DFT results

Crystal & Symmetry & System & Method & Remark & Hf 4f BE shift vs. pristine crystal [eV] \\
\hline
HfO$_{4}$Si & #141 & vacancy on the oxygen sublattice neighboring a vacancy on the oxygen sublattice, charge +2, atom: Hf with 6 O at 2.09 to 2.15 Å, 2.4 Å from the defect & HSE06 ΔSCF on r2SCAN geometries & such values missed their lab check, which had only other elements; the frozen core may make Hf's shifts 10 to 20% too large & 0.77 \\